Compound & Case & Theory & Remark & Result \\
\hline
amorphous InGaZnO4 generated with a cooling rate of 3 K/ps & O atom (neighbours Zn at 1.86 Å (which has 4 O), Ga at 1.88 Å (4 O), Ga at 2.00 Å (5 O); 3.58 Å from the defect) at an O vacancy with one H 2.3 Å away (charge -1; as H on metal; the missing O was bonded to 2 In and 1 Ga; the metals nearest to the vacant site are Ga at 1.4 Å, In at 1.8 Å, In at 2.2 Å, Ga at 3.3 Å and Zn at 3.5 Å) & DFT (r2SCAN) & such values missed their lab check; a learned potential made the glass; metals trap two of the electrons, and in HSE06 such forms are almost never as stable as charge +1 & ¹⁷O quadrupolar coupling constant C_Q 3.15 MHz; electric field gradient asymmetry parameter 0.28 \\
amorphous In-Ga-O with In:Ga = 1:5 & O atom (bonded to 1 In and 2 Ga at 1.81 to 2.13 Å), quenched sample no. 4, free of defects & r2SCAN with semicore states & such values missed their lab check; a learned potential made the glass & ¹⁷O quadrupolar coupling constant C_Q 4.75 MHz \\
amorphous Ga-Zn-O with Ga:Zn = 5:1 & O atom (bonded to 3 Ga; 2.40 Å from the defect) at an O vacancy holding one H (charge -1; as H on metal; the missing O was bonded to 3 Ga; nearest metals Ga at 1.6 Å, Ga at 1.7 Å, Ga at 2.1 Å, Ga at 3.2 Å and Ga at 3.6 Å) & LAK on r2SCAN geometries & such values missed their lab check; a learned potential made the glass; metals trap two of the electrons & ¹⁷O quadrupolar coupling constant C_Q 5.66 MHz \\
amorphous Ga-Zn-O with Ga:Zn = 1:2 & O atom (bonded to 1 Ga and 2 Zn; 2.73 Å from the defect) at an O vacancy holding one H (charge -1; as H on metal; the missing O was bonded to 1 Ga and 3 Zn; nearest metals Zn at 1.8 Å, Zn at 1.9 Å, Ga at 2.3 Å, Zn at 2.4 Å and Zn at 3.3 Å) & HSE06 on r2SCAN geometries & such values missed their lab check; a learned potential made the glass; metals trap two of the electrons, and in HSE06 such forms are almost never as stable as charge +1; includes a lasting rearrangement of the glass & ¹⁷O quadrupolar coupling constant C_Q 5.00 MHz \\
amorphous In-Ga-Zn oxide (In:Ga:Zn = 3:1:1) & O atom (bonded to 2 In and 2 Zn at 1.89 to 2.21 Å), defect-free, quenched sample 6 & r2SCAN with semicore states & such values missed their lab check; a learned potential made the glass & ¹⁷O quadrupolar coupling constant C_Q 1.61 MHz \\
amorphous In-Ga-Zn oxide (In:Ga:Zn = 2:1:2) & O atom (bonded to 1 In, 1 Ga and 1 Zn; 3.01 Å from the defect) at interstitial H (charge -1; as a hydroxyl; nearest metals Ga at 2.3 Å, Ga at 2.5 Å, Ga at 2.6 Å, Zn at 2.6 Å and In at 2.6 Å) & LAK on r2SCAN geometries & such values missed their lab check; a learned potential made the glass; metals trap two of the electrons, and in HSE06 such forms are almost never as stable as charge +1; includes a lasting rearrangement of the glass & ¹⁷O quadrupolar coupling constant C_Q 3.62 MHz \\
non-crystalline In–Ga–Zn oxide with [In]:[Ga]:[Zn] = 5:1:6 & O atom (bonded to 1 In and 2 Zn; to 2 In and 2 Zn without the defect; 3.30 Å from the defect) at an O vacancy (charge 0; the missing O was bonded to 2 In and 2 Zn; nearest metals In at 1.7 Å, Zn at 1.7 Å, In at 2.4 Å, Zn at 2.7 Å and Zn at 3.1 Å) & DFT (r2SCAN) & such values missed their lab check; a learned potential made the glass & ¹⁷O quadrupolar coupling constant C_Q 1.00 MHz; electric field gradient asymmetry parameter 0.39 \\
amorphous In-Ga-Zn oxide (In:Ga:Zn = 1:2:1) & O atom (bonded to 1 In, 1 Ga and 1 Zn at 1.81 to 2.11 Å) (the higher in coupling of 2 such), defect-free, quenched sample 7 & LAK on r2SCAN geometries & such values missed their lab check; a learned potential made the glass & ¹⁷O quadrupolar coupling constant C_Q 4.94 MHz \\
non-crystalline In–Ga–Zn oxide with [In]:[Ga]:[Zn] = 1:3:6 & O atom (bonded to 2 In and 2 Zn; 3.19 Å from the defect) at an O vacancy with one H 2.4 Å away (charge -1; as H on metal; the missing O was bonded to 2 In, 1 Ga and 1 Zn; the metals nearest to the vacant site are In at 1.7 Å, Ga at 1.9 Å, Zn at 2.3 Å, In at 2.6 Å and Zn at 3.4 Å) & LAK on r2SCAN geometries & such values missed their lab check; a learned potential made the glass; it may ionize in a larger cell; metals trap two of the electrons, and in HSE06 such forms are almost never as stable as charge +1 & ¹⁷O quadrupolar coupling constant C_Q -1.21 MHz \\
amorphous In-Zn-O with In:Zn = 1:2 & O atom (bonded to 2 In and 2 Zn; 2.52 Å from the defect) at an O vacancy with one H 2.4 Å away (charge -1; as H on metal; the missing O was bonded to 2 In and 2 Zn; the metals nearest to the vacant site are In at 1.8 Å, Zn at 2.2 Å, In at 2.4 Å, Zn at 2.4 Å and Zn at 3.5 Å) & HSE06 on r2SCAN geometries & such values missed their lab check; a learned potential made the glass; it may ionize in a larger cell; metals trap two of the electrons, and in HSE06 such forms are almost never as stable as charge +1; the sign means little, as η is near 1 & ¹⁷O quadrupolar coupling constant C_Q 2.58 MHz \\
amorphous In-Zn oxide (In:Zn = 5:1) & O atom (bonded to 1 In and 3 Zn; 3.23 Å from the defect) at interstitial H (charge +1; as a hydroxyl; nearest metals Zn at 2.4 Å, In at 2.7 Å, In at 2.8 Å, In at 3.0 Å and In at 3.5 Å) & HSE06 on r2SCAN geometries & such values missed their lab check; a learned potential made the glass & ¹⁷O quadrupolar coupling constant C_Q -2.38 MHz \\
non-crystalline In–Ga–Zn oxide with [In]:[Ga]:[Zn] = 2:3:1 & O atom (bonded to 2 In and 1 Ga; 3.28 Å from the defect) at interstitial H (charge +1; as a hydroxyl; nearest metals Ga at 2.5 Å, In at 2.6 Å, Ga at 2.7 Å, In at 2.9 Å and Ga at 2.9 Å) & LAK on r2SCAN geometries & such values missed their lab check; a learned potential made the glass & ¹⁷O quadrupolar coupling constant C_Q 5.14 MHz \\
amorphous Ga-Zn oxide (Ga:Zn = 1:5) & O atom (neighbours Zn at 1.82 Å (which has 4 O), Zn at 1.88 Å (4 O), Zn at 1.92 Å (4 O); 3.14 Å from the defect) at an O vacancy holding one H (charge +1; as H on metal; the missing O was bonded to 4 Zn; nearest metals Zn at 1.8 Å, Zn at 1.9 Å, Zn at 2.6 Å, Zn at 2.7 Å and Zn at 3.1 Å) & LAK on r2SCAN geometries & such values missed their lab check; a learned potential made the glass & ¹⁷O quadrupolar coupling constant C_Q 4.22 MHz; electric field gradient asymmetry parameter 0.33 \\
amorphous In-Ga-O with In:Ga = 3:1 & O atom (bonded to 3 In and 1 Ga; 2.70 Å from the defect) at an O vacancy with one H 2.3 Å away (charge -1; as H on metal; the missing O was bonded to 4 In; the metals nearest to the vacant site are Ga at 1.6 Å, In at 2.2 Å, In at 2.3 Å, In at 2.6 Å and In at 3.7 Å) & LAK on r2SCAN geometries & such values missed their lab check; a learned potential made the glass; it may ionize in a larger cell; metals trap two of the electrons, and in HSE06 such forms are almost never as stable as charge +1 & ¹⁷O quadrupolar coupling constant C_Q 3.34 MHz \\
amorphous Ga-Zn oxide (Ga:Zn = 1:1) & O atom (bonded to 1 Ga and 2 Zn; 3.07 Å from the defect) at an O vacancy (charge +2; the missing O was bonded to 2 Ga and 1 Zn; nearest metals Zn at 1.6 Å, Ga at 2.2 Å, Ga at 2.6 Å, Zn at 3.2 Å and Ga at 3.3 Å) & LAK on r2SCAN geometries & such values missed their lab check; a learned potential made the glass; includes a lasting rearrangement of the glass; the sign means little, as η is near 1 & ¹⁷O quadrupolar coupling constant C_Q -3.64 MHz \\
amorphous Ga-Zn-O with Ga:Zn = 2:1 & O atom (bonded to 3 Ga; 2.73 Å from the defect) at an O vacancy holding one H (charge +1; as H on metal; the missing O was bonded to 3 Ga; nearest metals Ga at 1.8 Å, Ga at 1.9 Å, Ga at 2.8 Å, Ga at 3.5 Å and Ga at 3.7 Å) & LAK on r2SCAN geometries & such values missed their lab check; a learned potential made the glass; includes a lasting rearrangement of the glass & ¹⁷O quadrupolar coupling constant C_Q 6.08 MHz \\
non-crystalline In–Ga–Zn oxide with [In]:[Ga]:[Zn] = 1:4:1 & O atom (bonded to 1 In, 1 Ga and 2 Zn; 2.94 Å from the defect) at an O vacancy holding one H (charge +1; as H on metal; the missing O was bonded to 1 In, 1 Ga and 1 Zn; nearest metals Ga at 1.9 Å, In at 2.1 Å, Zn at 2.2 Å, Ga at 3.5 Å and Zn at 3.6 Å) & HSE06 on r2SCAN geometries & such values missed their lab check; a learned potential made the glass; the sign means little, as η is near 1 & ¹⁷O quadrupolar coupling constant C_Q 2.03 MHz \\
amorphous In-Ga-Zn oxide (In:Ga:Zn = 3:2:1) & O atom (bonded to 1 In, 1 Ga and 2 Zn; 3.67 Å from the defect) at interstitial H (charge +1; as a hydroxyl; nearest metals Ga at 2.2 Å, Ga at 2.4 Å, Zn at 2.5 Å, In at 3.0 Å and In at 3.0 Å) & DFT (r2SCAN) & such values missed their lab check; a learned potential made the glass; the sign means little, as η is near 1 & ¹⁷O quadrupolar coupling constant C_Q 2.17 MHz; electric field gradient asymmetry parameter 0.90 \\
amorphous In-Zn oxide (In:Zn = 2:1) & O atom (bonded to 3 In; 2.92 Å from the defect) at interstitial H (charge -1; as a hydroxyl; nearest metals Zn at 2.4 Å, In at 2.5 Å, Zn at 2.6 Å, In at 2.8 Å and In at 3.1 Å) & DFT (r2SCAN) & such values missed their lab check; a learned potential made the glass; metals trap two of the electrons, and in HSE06 such forms are almost never as stable as charge +1; includes a lasting rearrangement of the glass; the sign means little, as η is near 1 & ¹⁷O quadrupolar coupling constant C_Q 3.64 MHz; electric field gradient asymmetry parameter 0.96 \\
amorphous In-Ga-Zn oxide (In:Ga:Zn = 1:1:4) & O atom (bonded to 1 In and 3 Zn; 3.85 Å from the defect) at an O vacancy (charge 0; the missing O was bonded to 4 Zn; nearest metals Zn at 1.6 Å, Zn at 1.9 Å, Zn at 1.9 Å, Zn at 3.0 Å and In at 3.6 Å) & DFT (r2SCAN) & such values missed their lab check; a learned potential made the glass & ¹⁷O quadrupolar coupling constant C_Q -2.44 MHz; electric field gradient asymmetry parameter 0.86 \\
amorphous In-Ga-O with In:Ga = 2:1 & O atom (bonded to 2 In and 1 Ga; 2.91 Å from the defect) at interstitial H (charge -1; as H on metal; nearest metals In at 1.8 Å, In at 2.3 Å, Ga at 2.5 Å, In at 3.2 Å and Ga at 3.5 Å) & HSE06 on r2SCAN geometries & such values missed their lab check; a learned potential made the glass; usually not the lowest form at this charge; the sign means little, as η is near 1 & ¹⁷O quadrupolar coupling constant C_Q -6.32 MHz \\
amorphous In-Zn-O with In:Zn = 1:1 & O atom (of a hydroxyl; neighbours Zn at 2.01 Å (which has 4 O), Zn at 2.07 Å (5 O), In at 2.48 Å (5 O); H at 0.978 Å; 0.98 Å from the defect) at interstitial H (charge -1; as a hydroxyl; nearest metals Zn at 2.4 Å, Zn at 2.5 Å, Zn at 2.8 Å, Zn at 2.8 Å and Zn at 2.8 Å) & DFT (r2SCAN) & such values missed their lab check; a learned potential made the glass; it may ionize in a larger cell; metals trap two of the electrons, and in HSE06 such forms are almost never as stable as charge +1 & ¹⁷O quadrupolar coupling constant C_Q -5.39 MHz; electric field gradient asymmetry parameter 0.09 \\
non-crystalline In–Ga–Zn oxide with [In]:[Ga]:[Zn] = 4:1:1 & O atom (bonded to 3 In and 1 Zn; 2.94 Å from the defect) at an O vacancy (charge +2; the missing O was bonded to 3 In and 2 Zn; nearest metals In at 2.3 Å, Zn at 2.5 Å, In at 2.5 Å, Zn at 2.5 Å and In at 2.6 Å) & HSE06 on r2SCAN geometries & such values missed their lab check; a learned potential made the glass; includes a lasting rearrangement of the glass & ¹⁷O quadrupolar coupling constant C_Q -2.57 MHz \\
non-crystalline In–Ga–Zn oxide with [In]:[Ga]:[Zn] = 2:1:1 & O atom (bonded to 1 In, 1 Ga and 1 Zn; 2.55 Å from the defect) at an O vacancy holding one H (charge -1; as H on metal; the missing O was bonded to 1 In and 2 Ga; nearest metals Ga at 1.9 Å, Ga at 2.0 Å, In at 2.3 Å, In at 3.0 Å and Zn at 3.5 Å) & DFT (r2SCAN) & such values missed their lab check; a learned potential made the glass; it may ionize in a larger cell; metals trap two of the electrons, and in HSE06 such forms are almost never as stable as charge +1 & ¹⁷O quadrupolar coupling constant C_Q 4.41 MHz; electric field gradient asymmetry parameter 0.60 \\